Calculated properties

PBE0-D3(BJ)//ωB97X-D3(BJ) gives the reactant complex of the gas-phase protolysis Pt(CH3)(cod)Cl + HCl → Pt(cod)Cl2 + CH4 (singlet; cod: 1,5-cyclooctadiene) (remark: not checked against measurements) an enthalpy at 298 K with respect to the infinitely separated reactants of -33.1 kJ/mol.
r²SCAN predicts that interstitial Be at the threading screw (c-type) dislocation in hexagonal AlN (aluminum nitride) [P6$_{3}$mc] (screw dislocation, b = [0001], line parallel to b, lowest-energy core configuration found, 1 defect per 10.0 Å of dislocation length) (remark: this method missed its lab check in Si; the core shifts or is rebuilt, so it depends on the defects' spacing) has a defect–dislocation interaction energy, attraction counted as positive, Fermi energy 1.18 eV above the valence band edge of 3.96 eV and a defect–dislocation interaction energy, attraction counted as positive, Fermi energy 3.33 eV above the valence band edge of 7.26 eV.